Simulation summary

With HSE06 ΔSCF on r²SCAN geometries, we obtain for an O atom (neighbours Ga at 1.89 Å (which has 4 O), Zn at 1.91 Å (3 O), Ga at 2.03 Å (3 O); 2.69 Å from the defect) at an O vacancy (charge 0; the missing O was bonded to 2 Ga and 1 Zn; nearest metals Ga at 1.5 Å, Ga at 1.7 Å, Zn at 2.6 Å, Zn at 3.2 Å and Ga at 3.6 Å) in a-GaZnO (Ga:Zn = 2:1) (remark: not checked against measurements; a learned potential made the glass) a core-level O 1s binding-energy shift (relative to its element's mean in the defect-free film) of 0.27 eV.

With r²SCAN+rVV10, we obtain for the reaction O-Zr(C5H5)(OH)2* + H2O → O-Zr(OH)3* + CpH (co-reactant's ligand exchange; following O-H* + ZrCp(NMe2)3 → O-Zr(C5H5)(NMe2)2* + HNMe2 and then O-Zr(C5H5)(NMe2)2* + H2O → O-Zr(C5H5)(NMe2)(OH)* + HNMe2 and then O-Zr(C5H5)(NMe2)(OH)* + H2O → O-Zr(C5H5)(OH)2* + HNMe2; the grafted Zr is bonded to one O of the surface) on α-cristobalite SiO2(101) slab with 4.9 single Si–OH groups per square nanometer of surface (simulation cell of area 1.63 nm²) a zero-point correction to the activation barrier (from the adsorbed state) of -0.17 eV, a zero-point correction to the transition-state energy (relative to the separated reactants) of -0.05 eV, a zero-point correction to the adsorption energy before reaction of 0.12 eV and a zero-point correction to the reaction energy (from the separated reactants to the separated products) of 0.01 eV.

Calculations on a B_Si center in vanadium silicide VSi2 (P6_222) with r²SCAN (remark: not checked against measurements) yield a formation energy relative to that of B's most stable site (extreme Si-rich limit, where a native defect costs no energy) of 1.43 eV.

With rev-vdW-DF2 on r²SCAN+rVV10 geometries, we obtain for the reaction Al-O + NH3 → Al-NH2 + H-O of one molecule with one Al-O bond in amorphous Al3O3N (at one 1.86 Å bond picked as typical, with the attacked Al bonded to 5 O and 1 N, and the leaving O to 3 Al at angles of 129° and 140° to the bond) (remark: not checked against measurements; a learned potential made the glass; other bonds change too; the search is unsure in glasses with a metal; includes a lasting rearrangement of the glass) an energy of the molecule beside the bond before it reacts (relative to the free gas and the empty glass) of 2.18 eV.

Calculations on P_Si-V_N in beta-Si3N4 (N site in a shell of 3 Si, mean radius 1.74 Å, charge states 0 and -1 with net moments of 0 μB and 1 μB respectively) with HSE06 + one-dimensional multiphonon theory (remark: one charge is never the lowest (negative U); from an extrapolated curve; depends on where the coupling is taken; such values missed their lab check badly, and real capture can be far faster) yield a direct multiphonon capture cross-section at 300 K (electron capture at charge 0) of 1.8e-16 cm², a direct multiphonon capture cross-section at 150 K (electron capture at charge 0) of 2.1e-16 cm², a direct multiphonon capture cross-section at 450 K (electron capture at charge 0) of 1.8e-16 cm², a direct multiphonon capture coefficient at 300 K (electron capture at charge 0) of 2.5e-09 cm³/s and an activation energy of the capture cross-section near 300 K (electron capture at charge 0) of 0.00 eV.

Calculations on diffusion of the pair of substitutional Sb and a vacancy on Si sites along the (114)[1-10] symmetric tilt grain boundary in C11b MoSi2 with r²SCAN (remark: not checked against measurements) yield a migration barrier (along [1-10]) of 3.41 eV, a migration barrier (along [22-1]) of 4.26 eV, a migration barrier in the easiest direction minus the bulk's of 2.44 eV and a migration barrier in the easiest direction minus the bulk's, plus the segregation energy of -0.75 eV.

With HSE06 on r²SCAN geometries, we obtain for a Ga atom (bonded to 4 O and 1 H; to 4 O without the defect; 1.73 Å from the defect) at interstitial H (charge -1; as H on metal; nearest metals Zn at 1.7 Å, Ga at 1.7 Å, Ga at 2.6 Å, Ga at 2.6 Å and Ga at 3.3 Å) in a-GaZnO (Ga:Zn = 5:1) (remark: such values missed their lab check; a learned potential made the glass; usually not the lowest form at this charge) a quadrupole coupling C_Q of ⁷¹Ga of 22.8 MHz.

Calculations on a Be_Al center in sapphire (Al2O3) (charge +1, spin 1, about C1 symmetry, nucleus: O with 4 Al at 1.88 to 2.02 Å, 2.45 Å from the atom with the most spin) with r²SCAN on HSE06 geometries (remark: in a test radical the isotropic part was over 25% off the all-electron value) yield an isotropic ¹⁷O hyperfine coupling a of -14.7 MHz and an axial ¹⁷O hyperfine coupling b (A∥ = a + 2b) of -14.2 MHz.

With LAK on r²SCAN geometries, we obtain for an O atom (of a hydroxyl; neighbours Ga at 1.86 Å (which has 4 O), In at 2.19 Å (6 O); H at 0.995 Å; 1.0 Å from the defect) at interstitial H (charge +1; as a hydroxyl; nearest metals Ga at 2.5 Å, In at 2.7 Å, Zn at 2.8 Å, Ga at 3.1 Å and In at 3.1 Å) in amorphous In-Ga-Zn oxide (In:Ga:Zn = 3:2:1) (remark: such values missed their lab check; a learned potential made the glass; includes a lasting rearrangement of the glass; the sign means little, as η is near 1) a quadrupole coupling C_Q of ¹⁷O of 5.63 MHz and a field-gradient asymmetry η of 0.92.

Calculations on one Cl atom on freestanding graphene with a single-ring hole passivated by 6 H atoms, one on each rim atom with rev-vdW-DF2 on r²SCAN+rVV10 geometries (remark: r2SCAN+rVV10 missed the one such barrier measured; partly strain, at r2SCAN+rVV10's lattice constant) yield an energy relative to an adatom on the pristine sheet (at the transition state for passing through) of 0.88 eV.

With RPBE//rev-vdW-DF2, we obtain for the decomposition of SiH2I2* to SiH2I* + I* over Co/Si-terminated CoSi(100) in the presence of coadsorbed PF3 (4.3 nm⁻²) (A = 1.17 nm²) (remark: not checked against measurements) a reaction energy (each species adsorbed separately) of -0.10 eV.

Calculations on gaseous Pt(OH)(acac) (name: (acetylacetonato)(hydroxo)platinum) with G0W0@ωB97X-D3(BJ)//ωB97X-D3(BJ) (remark: not checked against measurements) yield a binding energy of occupied level 7 (counted from the highest, with levels of like energy grouped) of 12.1 eV, a binding energy of occupied level 8 (counted from the highest, with levels of like energy grouped) of 12.7 eV, a binding energy of occupied level 9 (counted from the highest, with levels of like energy grouped) of 13.3 eV, a binding energy of occupied level 10 (counted from the highest, with levels of like energy grouped) of 13.8 eV, a binding energy of occupied level 11 (counted from the highest, with levels of like energy grouped) of 14.2 eV and a binding energy of occupied level 12 (counted from the highest, with levels of like energy grouped) of 14.7 eV.

Calculations on CHCNH2 adsorbed on Al/Cu-terminated θ-CuAl2(101) with r²SCAN+rVV10//rev-vdW-DF2 (remark: the same calculation in rev-vdW-DF2 missed its lab check) yield an adsorption energy (negative if bound) of -2.75 eV and a formation energy (against CH4(g), NH3(g) and H2(g)) of 2.84 eV.

With LDA, we obtain for Ti-doped m-Hf0.5Zr0.5O2 (P21/c), 12.5 cat% Ti (polar-phase (001) in-plane lattice, ε∥ = -2%, this phase in its lowest-energy epitaxial orientation, single quasirandom Hf14Zr14Ti4O64 supercell) (remark: not checked against measurements) an energy relative to the polar Pca21 film of -42.7 meV per formula unit.

With HSE06 on r²SCAN geometries, we obtain for the lithium fluoride LiF (Fm-3m) (fully relaxed (001)[110] shear deformation) (remark: the same calculation in r2SCAN missed its lab check) an ideal shear strength (estimated at r2SCAN's peak strain) of 9.65 GPa.

With r²SCAN+rVV10, we obtain for a shorted capacitor of polar (Pca21) Hf0.5Zr0.5O2 (001) between O-ended IrO2(100) electrodes (8 cation planes thick, ordered alloy, rutile IrO2 strained to fit the film, abrupt single-domain model, polarization counted from cubic fluorite, with 1/2 O removed for each outermost cation at its top interface, polarized toward the top interface, at the interface that the polarization points toward) (remark: not checked against measurements; an electrode reconstructed; the film became distorted at an interface; the film reconstructed here) an areal density of contacts from the film's Zr to the electrode's O of 7.6 per nm², a shortest length of contacts from the film's Zr to the electrode's O of 2.00 Å, a mean length of contacts from the film's Zr to the electrode's O of 2.15 Å, an areal density of contacts from the film's O to the electrode's Ir of 3.8 per nm², a shortest length of contacts from the film's O to the electrode's Ir of 2.00 Å and a mean length of contacts from the film's O to the electrode's Ir of 2.04 Å.

With ωB97M-V//ωB97X-D3(BJ), we obtain for the gas-phase dissociation WCl5(OSiMe3)⁺ → WCl4(OSiMe3) + Cl⁺ (remark: not checked against measurements; the ion is at best metastable) a dissociation energy at 0 K of 5.53 eV.

Calculations on an O atom (bonded to 2 In and 2 Zn; 3.59 Å from the defect) at interstitial H (charge -1; as H on metal; nearest metals Zn at 1.7 Å, Zn at 1.7 Å, Zn at 2.6 Å, Zn at 2.7 Å and Zn at 2.9 Å) in a-InZnO (In:Zn = 1:2) with r²SCAN (remark: not checked against measurements; a learned potential made the glass; usually not the lowest form at this charge; includes a lasting rearrangement of the glass; without the cell's charged background, about 0.2 eV higher per unit of positive charge; with the core hole its sign may differ) yield an initial-state O 1s binding-energy shift (relative to its element's mean in the defect-free film) of -0.25 eV and an initial-state O 1s binding-energy shift (relative to the same atom without the defect) of -0.09 eV.

Calculations on the loss of one H atom from adsorbed CH3CH(CH3)OH to the Ru(0001) surface, leaving CH3C(CH3)OH* and H*, at a fluorine precoverage of 11.8 atoms per nm² (A = 1.02 nm²) with rev-vdW-DF2 (remark: this method missed its lab check on clean surfaces' barriers; the barrier may be too high, as the path starts above the reactants' lowest state; the barrier may be too low, as DFT didn't follow the whole path) yield an activation barrier from the adsorbed reactant of 1.35 eV.

With r²SCAN, we obtain for a Zn_V center in vanadium nitride V2N (P-31m) (chemical potentials bounded by the elemental phases or spontaneous vacancy formation, competing compounds not considered) (remark: not checked against measurements) a solution energy (V-rich, Zn from bulk Zn) of 2.66 eV and a solution energy (N-rich, Zn from bulk Zn) of 1.02 eV.

Calculations on gaseous SbCl2(NHtBu) (name: (tert-butylamido)dichloroantimony) with binary-encounter-Bethe (BEB) theory on G0W0 levels//ωB97X-D3(BJ) (remark: not checked against measurements) yield a total electron-impact ionization cross section at 10 eV of 0.0810 Å², a total electron-impact ionization cross section at 12 eV of 0.840 Å², a total electron-impact ionization cross section at 15 eV of 3.80 Å², a total electron-impact ionization cross section at 20 eV of 9.74 Å², a total electron-impact ionization cross section at 30 eV of 17.9 Å² and a total electron-impact ionization cross section at 50 eV of 24.3 Å².

Calculations on a Sn_Y center in bixbyite Y2O3 (charge -2, spin 1/2, on the Y site with 6 O at a mean 2.28 Å, about C3 symmetry, nucleus: Y with 6 O at 2.25 to 2.32 Å, 5.9 Å from the atom with the most spin, mean of 3 alike) with r²SCAN on HSE06 geometries (remark: this charge is never the stable one) yield a net spin on the atom (in its Voronoi cell) of 0.001 electrons.

With r²SCAN with semicore states, we obtain for an In atom (bonded to 5 O at 2.00 to 2.35 Å) in amorphous In-Ga-Zn-O (In:Ga:Zn = 2:3:1) (melt-quench model no. 4, without defects) (remark: such values missed their lab check, which had only other elements; a learned potential made the glass) a quadrupole coupling C_Q of ¹¹⁵In of -304 MHz.

Calculations on the reaction [Bi(H2O)8]³⁺ + Br⁻ ⇌ [BiBr(H2O)7]²⁺ + H2O in aqueous solution with r²SCAN-D4/SMD//B3LYP-D4 with no outer waters (remark: the same calculation in ωB97M-V/SMD missed its lab check; the method's mean absolute error on like measurements is 10.1 log units) yield a log10 of the binding constant at 25 °C of 9.5.